Computed values

r2SCAN+D3(BJ)-ATM gives a (100)-oriented HfTiGeSi3 surface (C2, monoclinic) (6.5 Å slab) an electron work function of 4.15 eV.

GGA-PBEsol predicts that the (010) surface of tantalum tungsten silicide (TaWSi4) (Cmmm, orthorhombic) (15.9 Å slab) has an electron work function of 4.32 eV.

rev-vdW-DF2 predicts that a (001)-oriented C11b WSi2 surface (3.9 Å slab) has an electron work function of 4.66 eV. As measured, WSi2 (I4/mmm) has a work function of 4.62 eV.

GGA-PBEsol gives a (110) film of TaC (about 9 Å thick, with Hf for the outermost Ta) an electron work function of 3.41 eV.

LDA predicts that the (001) surface of alpha-ZrSi (Pnma) (10.6 Å film) has an electron work function of 4.11 eV.

GGA-PBE gives the (10-10) surface of tantalum niobium carbide (TaNbC2) (R-3m, rhombohedral) (3.7 Å slab) an electron work function of 3.68 eV.

GGA-PBEsol gives a (100)-oriented TiTaGe2Si2 surface (C2, monoclinic) (6.4 Å slab) an electron work function of 4.30 eV.

r²SCAN gives a (11-20)-oriented hcp Re surface (9.7 Å slab) an electron work function of 4.44 eV. Measurements on it find a work function of 5.08 eV (single crystal, (11-20) face, clean surface, field emission).

GGA-PBE predicts that the (11-20) surface of titanium niobium nitride (TiNbN2) (P-6m2, hexagonal) (7.3 Å slab) has an electron work function of 3.97 eV.

GGA-PBE predicts that a (001) film of PtGa (about 8 Å thick) has an electron work function of 4.65 eV.

LDA predicts that a (11-20)-oriented BiInAsSb surface (R3m, rhombohedral) (6.2 Å slab) has an electron work function of 4.33 eV.

r²SCAN predicts that a (100)-oriented orthorhombic Ag3Sn surface (4.8 Å slab) has an electron work function of 4.34 eV.

rVV10 gives a sheet of TiVTe4 (P2/m) (1 layer) an electron work function of 5.00 eV.

GGA-PBE gives the (10-10) surface of hafnium zirconium carbide (HfZrC2) (R-3m, rhombohedral) (5.7 Å slab) an electron work function of 3.93 eV.

LDA predicts that a two-dimensional (2D) nanosheet of ZrSeTe (P3m1, trigonal) (5-layer slab) (remark: doubtful) has an electron work function of 5.18 eV.

LDA gives a sheet of Al2PbGeI2 (P3m1) (2 layers) (remark: doubtful) an electron work function of 4.07 eV.

HSE predicts that a (100)-oriented löllingite-type RuAs2 surface (13.6 Å slab) (remark: doubtful: the step to a band edge, which was taken from another method's bands, may not hold here) has an electron work function of 4.91 eV.

PBE+D3(BJ) gives a two-dimensional (2D) nanosheet of BeSiCTe (R3m, rhombohedral) (1-layer slab) (remark: doubtful) an electron work function of 4.68 eV.

vdW-DF-C09 predicts that a two-dimensional (2D) nanosheet of lutetium lanthanum telluride (LuLaTe6) (Amm2, orthorhombic) (2-layer slab) has an electron work function of 5.08 eV.

GGA-PBEsol predicts that the (100) surface of tantalum molybdenum nitride (TaMoN) (P4/nmm, tetragonal) (6.1 Å slab) has an electron work function of 3.92 eV.

GGA-PBE gives the (11-20) surface of CoAuTl2Al2 intermetallic (R-3m, rhombohedral) (6.3 Å slab) an electron work function of 4.11 eV.

r²SCAN gives a (100)-oriented PtPdGeSi surface (Pmn21, orthorhombic) (7.1 Å slab) an electron work function of 4.75 eV.

GGA-PBEsol gives the (010) surface of Pt2Mo-type VNi2 (Immm) (5.3 Å film) an electron work function of 4.57 eV.

GGA-PBE predicts that a (010)-oriented Ta3CN2 surface (Amm2, orthorhombic) (9.2 Å slab) has an electron work function of 4.46 eV.

GGA-PBEsol gives the (010) surface of Zr3CN2 (Immm) (9.3 Å film) an electron work function of 2.62 eV.

r²SCAN gives a neutral missing Ge atom in a sheet of GeSSe (supercell of 48 atoms) (remark: doubtful) an electron work function of 5.65 eV.

GGA-PBEsol gives a (001)-oriented cubic NiP2 surface (Pa-3, cubic) (10.8 Å slab) an electron work function of 4.84 eV.

GGA-PBEsol gives the (100) surface of TaTe4 (P4/mcc) (6.6 Å film) an electron work function of 4.59 eV.

optB86b-vdW predicts that the (100) surface of tungsten hafnium oxide (WHfO4) (Pmmm, orthorhombic) (7.6 Å slab) has an electron work function of 3.75 eV.

r2SCAN+D3(BJ) predicts that the (0001) surface of LiMg2 intermetallic (P63/mmc, hexagonal) (22.7 Å slab) has an electron work function of 3.92 eV.

GGA-PBEsol predicts that a (100)-oriented MnSTe surface (Pca21, orthorhombic) (5.9 Å slab) has an electron work function of 4.58 eV.

r²SCAN gives a (11-20) slab of zirconium tungsten carbide (ZrWC2) (thickness ≈ 9 Å, indices referred to the ordered cell, Mo substituted for the outermost W) an electron work function of 3.73 eV.